We ran MACE-MPA-0+D3(BJ) (machine-learned potential) on LiH₃SO (#12) (remark: doubtful: the cell and its end members may not have kept one structure) and found that its LiH₃O₂–LiH₃S₂ mixing energy (C2/m endmembers as reference) is 98.42 meV/atom.
When Li₂H₆S₃O (#8) is calculated with PBEsol+D3 (remark: doubtful: it includes the strain energy of another functional's geometry), the LiH₃O₂–LiH₃S₂ mixing energy (C2/m endmembers as reference) is 62.32 meV/atom.